{"formula": "AsBiSeTe2", "sg": "R3m", "case": "freestanding sheet, 2 layers", "xc": "PBE+D3(BJ)", "mean nearest-neighbor separation [Å]": 2.910, "vertical distance between the top and bottom atoms [Å]": 16.63, "average spacing between neighboring layers [Å]": 9.691}
{"formula": "(110)-oriented intermetallic PdIn surface", "sg": "Pm-3m", "case": "11.5 Å film", "xc": "GGA-PBEsol", "mean nearest-neighbor separation [Å]": 2.757, "slab thickness d between the centres of the outermost atoms [Å]": 9.468, "smallest interatomic separation [Å]": 2.705}
{"formula": "MnFeGaBi", "sg": "Pmn21", "case": "(100) surface, 4.1 Å film", "xc": "GGA-PBEsol", "mean nearest-neighbor separation [Å]": 2.530, "slab thickness d between the centres of the outermost atoms [Å]": 3.462, "smallest interatomic separation [Å]": 2.468}
{"formula": "(001)-oriented indium metal surface", "sg": "Im-3m", "case": "9.5 Å film", "xc": "GGA-PBE", "mean nearest-neighbor separation [Å]": 3.225, "slab thickness d between the centres of the outermost atoms [Å]": 7.184, "smallest interatomic separation [Å]": 3.207}
{"formula": "(110)-oriented intermetallic PtCu surface", "sg": "P4mm", "case": "7.7 Å film", "xc": "DFT-LDA", "mean nearest-neighbor separation [Å]": 2.511, "slab thickness d between the centres of the outermost atoms [Å]": 5.733, "smallest interatomic separation [Å]": 2.412}
{"formula": "ScCoSi (scandium cobalt silicide)", "sg": "Pnma", "case": "(010)-oriented surface, 4.0 Å film", "xc": "GGA-PBEsol", "mean nearest-neighbor separation [Å]": 2.290, "slab thickness d between the centres of the outermost atoms [Å]": 2.212, "smallest interatomic separation [Å]": 2.199}
{"formula": "PtPdGe2 (platinum palladium germanide)", "sg": "Pmn21", "case": "(100)-oriented surface, 9.1 Å film", "xc": "GGA-PBEsol", "mean nearest-neighbor separation [Å]": 2.459, "slab thickness d between the centres of the outermost atoms [Å]": 7.373, "smallest interatomic separation [Å]": 2.417}
{"formula": "(010)-oriented CSi3Sn2 surface", "sg": "Imm2", "case": "17.7 Å film", "xc": "GGA-PBEsol", "mean nearest-neighbor separation [Å]": 2.223, "slab thickness d between the centres of the outermost atoms [Å]": 16.18, "smallest interatomic separation [Å]": 2.057}
{"formula": "CdCl2-type CoCl2", "sg": "R-3m", "case": "sheet, 1 layer", "xc": "r2SCAN+rVV10", "mean nearest-neighbor separation [Å]": 2.427, "vertical distance between the top and bottom atoms [Å]": 2.661, "unit-cell parameter a [Å]": 3.516}
{"formula": "(100)-oriented C2GeSi3 surface", "sg": "I-4m2", "case": "9.7 Å film", "xc": "r²SCAN", "mean nearest-neighbor separation [Å]": 1.951, "slab thickness d between the centres of the outermost atoms [Å]": 9.505, "smallest interatomic separation [Å]": 1.808}
{"formula": "WSeS", "sg": "C2/m", "case": "sheet, 3 layers", "xc": "PBE+D3(BJ)", "mean nearest-neighbor separation [Å]": 2.448, "vertical distance between the top and bottom atoms [Å]": 16.08, "average spacing between neighboring layers [Å]": 6.308}
{"formula": "(001)-oriented Co2GeSi surface", "sg": "P21", "case": "13.5 Å film", "xc": "GGA-PBEsol", "mean nearest-neighbor separation [Å]": 2.296, "slab thickness d between the centres of the outermost atoms [Å]": 12.81, "smallest interatomic separation [Å]": 2.205}
{"formula": "Ga2AlP3 (gallium aluminum phosphide)", "sg": "P3m1", "case": "(11-20)-oriented surface, 3.9 Å film", "xc": "GGA-PBEsol", "mean nearest-neighbor separation [Å]": 2.285, "slab thickness d between the centres of the outermost atoms [Å]": 2.353, "smallest interatomic separation [Å]": 2.279}
{"formula": "rock-salt CaO", "sg": "Fm-3m", "case": "(110) surface, 3.4 Å film", "xc": "GGA-PBE", "mean nearest-neighbor separation [Å]": 2.159, "slab thickness d between the centres of the outermost atoms [Å]": 1.376, "smallest interatomic separation [Å]": 2.159}
{"formula": "MnGaGe (manganese gallium germanide)", "sg": "P4/nmm", "case": "(100)-oriented surface, 9.9 Å film", "xc": "GGA-PBE", "mean nearest-neighbor separation [Å]": 2.497, "slab thickness d between the centres of the outermost atoms [Å]": 8.319, "smallest interatomic separation [Å]": 2.451}
{"formula": "CuGaSSe", "sg": "Cc", "case": "(010) surface, 7.8 Å film", "xc": "GGA-PBE", "mean nearest-neighbor separation [Å]": 2.293, "slab thickness d between the centres of the outermost atoms [Å]": 6.449, "smallest interatomic separation [Å]": 2.201}
{"formula": "(11-20)-oriented NOScV surface", "sg": "R3m", "case": "4.5 Å film", "xc": "GGA-PBEsol", "remark": "doubtful", "mean nearest-neighbor separation [Å]": 1.975, "slab thickness d between the centres of the outermost atoms [Å]": 3.111, "smallest interatomic separation [Å]": 1.828}
{"formula": "AsGe2V", "sg": "R3m", "case": "freestanding sheet, 1 layer", "xc": "rev-vdW-DF2", "mean nearest-neighbor separation [Å]": 2.493, "vertical distance between the top and bottom atoms [Å]": 4.153, "unit-cell parameter a [Å]": 3.664}
{"formula": "(100)-oriented intermetallic AuPb2Sn2 surface", "sg": "Aea2", "case": "13.9 Å film", "xc": "GGA-PBE", "mean nearest-neighbor separation [Å]": 2.879, "slab thickness d between the centres of the outermost atoms [Å]": 12.81, "smallest interatomic separation [Å]": 2.733}
{"formula": "Ni3Sn2Sb2 (nickel tin antimonide)", "sg": "C2/m", "case": "(001)-oriented surface, 5.1 Å film", "xc": "GGA-PBEsol", "mean nearest-neighbor separation [Å]": 2.520, "slab thickness d between the centres of the outermost atoms [Å]": 3.018, "smallest interatomic separation [Å]": 2.495}
{"formula": "ZrWC (zirconium tungsten carbide)", "sg": "P3m1", "case": "(11-20)-oriented surface, 7.8 Å film", "xc": "GGA-PBEsol", "mean nearest-neighbor separation [Å]": 2.105, "slab thickness d between the centres of the outermost atoms [Å]": 6.438, "smallest interatomic separation [Å]": 1.990}
{"formula": "(11-20)-oriented titanium monoaluminide surface", "sg": "P-6m2", "case": "8.5 Å film", "xc": "GGA-PBEsol", "mean nearest-neighbor separation [Å]": 2.713, "slab thickness d between the centres of the outermost atoms [Å]": 7.000, "smallest interatomic separation [Å]": 2.678}
{"formula": "HfSTe", "sg": "P3m1", "case": "freestanding sheet, 2 layers", "xc": "PBE+D3(BJ)", "mean nearest-neighbor separation [Å]": 2.653, "vertical distance between the top and bottom atoms [Å]": 9.495, "average spacing between neighboring layers [Å]": 6.266}
{"formula": "(100)-oriented C3Ge2Si4Sn surface", "sg": "I-4m2", "case": "5.2 Å film", "xc": "GGA-PBEsol", "mean nearest-neighbor separation [Å]": 1.982, "slab thickness d between the centres of the outermost atoms [Å]": 4.710, "smallest interatomic separation [Å]": 1.398}
{"formula": "GaAlO3 (gallium aluminum oxide)", "sg": "R3c", "case": "(11-20)-oriented surface, 4.9 Å film", "xc": "GGA-PBE", "mean nearest-neighbor separation [Å]": 1.846, "slab thickness d between the centres of the outermost atoms [Å]": 4.318, "smallest interatomic separation [Å]": 1.770}
{"formula": "Hf4ZrS10 (hafnium zirconium sulfide)", "sg": "C2/m", "case": "freestanding sheet, 2 layers", "xc": "PBE+D3(BJ)", "mean nearest-neighbor separation [Å]": 2.544, "vertical distance between the top and bottom atoms [Å]": 8.705, "average spacing between neighboring layers [Å]": 5.782}
{"formula": "HgSnSe3 (mercury tin selenide)", "sg": "P3m1", "case": "freestanding sheet, 3 layers", "xc": "PBE+D3(BJ)", "mean nearest-neighbor separation [Å]": 2.724, "vertical distance between the top and bottom atoms [Å]": 25.06, "average spacing between neighboring layers [Å]": 9.254}
{"formula": "(110)-oriented cubic tantalum monocarbide surface", "case": "9.4 Å film", "xc": "GGA-PBEsol", "mean nearest-neighbor separation [Å]": 2.159, "slab thickness d between the centres of the outermost atoms [Å]": 7.887, "smallest interatomic separation [Å]": 2.089}
{"formula": "(100)-oriented intermetallic Mo3Ag2 surface", "sg": "C2/m", "case": "13.6 Å film", "xc": "r²SCAN", "mean nearest-neighbor separation [Å]": 2.522, "slab thickness d between the centres of the outermost atoms [Å]": 11.55, "smallest interatomic separation [Å]": 2.370}
{"formula": "(10-10)-oriented hcp hafnium metal surface", "sg": "P63/mmc", "case": "16.6 Å film", "xc": "GGA-PBE", "mean nearest-neighbor separation [Å]": 3.104, "slab thickness d between the centres of the outermost atoms [Å]": 14.56, "smallest interatomic separation [Å]": 3.083}
{"formula": "(001)-oriented pyrite-type palladium diselenide surface", "case": "9.3 Å film", "xc": "GGA-PBEsol", "mean nearest-neighbor separation [Å]": 2.453, "slab thickness d between the centres of the outermost atoms [Å]": 7.706, "smallest interatomic separation [Å]": 2.393}
{"formula": "(110)-oriented B3 aluminium phosphide surface", "case": "11.7 Å film", "xc": "GGA-PBE", "mean nearest-neighbor separation [Å]": 2.359, "slab thickness d between the centres of the outermost atoms [Å]": 10.12, "smallest interatomic separation [Å]": 2.335}